At the DFT-PBEsol level, MnFe$_3$Ge$_8$ (C222) (remark: doubtful: it includes the strain energy of another functional's geometry) shows a formation energy from the elements of -0.16 eV per atom.

According to DFT-r2SCAN, Ba$_2$ScNbO$_6$ (P4/mmm) has a formation energy from the elements of -3.41 eV per atom.

According to DFT-PBEsol, Sc4Ir2InAl (Pmmm) (remark: doubtful: it includes the strain energy of another functional's geometry) has a formation energy from the elements of -0.72 eV per atom.

According to DFT-r2SCAN, MgCu6O7 (C2/m) (remark: doubtful: it includes the strain energy of another functional's geometry) has a formation energy from the elements of -0.95 eV per atom.

According to DFT-r2SCAN, Hg$_5$S$_3$Se$_2$ (R3m) (remark: doubtful: it includes the strain energy of another functional's geometry) has a formation energy from the elements of -0.20 eV per atom.

At the DFT-PBE level, W2NiP3 (C2/m) shows a formation energy from the elements of -0.42 eV per atom.

According to r2SCAN+rVV10, GaAsS2Se2 (Pm, #6) (remark: doubtful: it includes the strain energy of another functional's geometry) has a formation energy from the elements of -0.19 eV per atom.

At the DFT-PBEsol level, FeCo$_2$MnNi$_4$ (P$\bar{4}$m2) shows a formation energy from the elements of -0.04 eV per atom.